Compound	Case	Theory	Theoretical energy band gap [eV]
glaserite NaK3S2O8	biaxially strained by +1.2% in the (10-10) plane	rSCAN	6.15